First-principles data

Calculations on Sn6Nb6Ca (P6/mmm) with r²SCAN yield a DOS within ~0.4 eV of EF of 0.465 states/eV per atom.

Calculations on Ni2C (I4/mcm) with BEEF-vdW yield a DOS within ~0.4 eV of EF of 0.591 states/eV per atom.

With MS-B86bl, we obtain for Nb2Ni3Si (R-3m) a DOS within ~0.4 eV of EF of 1.184 states/eV per atom.

With GGA-PBEsol, we obtain for MoHfN2 (Pnma) a DOS within ~0.4 eV of EF of 0.266 states/eV per atom, a polycrystalline shear modulus in the Voigt-Reuss-Hill approximation of 174.6 GPa, a VRH-averaged elastic modulus E of 441.8 GPa, a Poisson's ratio (Voigt–Reuss–Hill average) of 0.265, a longitudinal sound speed in the polycrystalline material of 6.803 km/s and a transverse elastic wave velocity in the polycrystal of 3.847 km/s.

Calculations on a neutral In-on-Zn antisite in Au2Zn2In (P4/mbm) (30-atom cell) with HSE yield a DOS within ~0.4 eV of EF of 0.269 states/eV per atom.

With r2SCAN+SOC, we obtain for Pd2CuIn (I4/mmm) a DOS within ~0.4 eV of EF of 0.268 states/eV per atom.

With vdW-DF-cx, we obtain for a neutral rhodium-on-iron antisite in RhFeBaP2 (I-4m2) (25-atom cell) a DOS within ~0.4 eV of EF of 0.537 states/eV per atom.

With r2SCAN+SOC, we obtain for a tin dopant on an arsenic site in In2La5As (I4/mcm) (1 in 4) a DOS within ~0.4 eV of EF of 0.897 states/eV per atom.

Calculations on a neutral vacant bismuth site in BiNi2Y5 (Fmmm) (32-atom cell) with HSE yield a DOS within ~0.4 eV of EF of 0.770 states/eV per atom.

With r²SCAN, we obtain for a neutral vacant ruthenium site in Al3RhRu2 (P4/mmm) (24-atom cell) a DOS within ~0.4 eV of EF of 0.472 states/eV per atom.

With LDA, we obtain for a neutral Mn-on-Ga antisite (6-fold site) in MnFe6Ga6 (Immm) (26-atom cell) a DOS within ~0.4 eV of EF of 0.579 states/eV per atom, a spin polarization near EF of -20.98 %, a cell spin magnetic moment of 33.3 μ_B and a max. atomic spin moment ms of 3.714 μ_B.

Calculations on a neutral vacant molybdenum site in MoHfAs (P31m) (27-atom cell) with r2SCAN+D3(BJ) yield a DOS within ~0.4 eV of EF of 0.454 states/eV per atom.

With SG4, we obtain for a neutral vacant zirconium site (site 2 of 2) in Ta4Zr3C7 (P-1) (42-atom cell) a DOS within ~0.4 eV of EF of 0.283 states/eV per atom.

Calculations on a neutral vacant tin site (4-fold site) in Sn3Zn4AuSr2 (P-4m2) (30-atom cell) with HSE yield a DOS within ~0.4 eV of EF of 0.318 states/eV per atom.

With HSE, we obtain for a niobium dopant on a tantalum site in Pt2MnTa (I4/mmm) (1 in 9) a DOS within ~0.4 eV of EF of 0.412 states/eV per atom, a spin polarization near EF of -41.86 %, a cell spin magnetic moment of 29.61 μ_B and a max. atomic spin moment ms of 3.939 μ_B.

Calculations on a neutral Pd-on-Pt antisite in PtPdCu6 (P4/mmm) (32-atom cell) with HSE yield a DOS within ~0.4 eV of EF of 0.241 states/eV per atom.

With r2SCAN-L, we obtain for Bi8In7Hf (C2) (far pair) a DOS within ~0.4 eV of EF of 0.475 states/eV per atom.

With optB86b-vdW, we obtain for AlPd3Pt4 (C2/m) a DOS within ~0.4 eV of EF of 0.960 states/eV per atom.

With vdW-DF-cx, we obtain for a neutral Ru vacancy in Zr5Ru (P4/mmm) (24-atom cell) (remark: doubtful: the average over energy may be far from the value at the Fermi level itself, and can even change the other way) a DOS within ~0.4 eV of EF of 1.205 states/eV per atom.

With LDA, we obtain for Heusler Ni2MgSb a DOS within ~0.4 eV of EF of 0.476 states/eV per atom.

With r2SCAN+rVV10, we obtain for a neutral tantalum-on-molybdenum antisite in TaMo2VS8 (Imm2) (24-atom cell) a DOS within ~0.4 eV of EF of 0.259 states/eV per atom, a spin polarization near EF of -17.46 %, a cell spin magnetic moment of 3.867 μ_B and a max. atomic spin moment ms of 1.251 μ_B.

With GGA-PBEsol, we obtain for a neutral Si vacancy (site 4 of 11) in Ge4Si11C (Cm) (32-atom cell) a DOS within ~0.4 eV of EF of 0.171 states/eV per atom.

Calculations on YSc2WHf3N8 (C2/m) with vdW-DF-C09 yield a DOS within ~0.4 eV of EF of 0.295 states/eV per atom.

With HISS, we obtain for Ir3Ca5O12 (P-62m) a DOS within ~0.4 eV of EF of 0.207 states/eV per atom.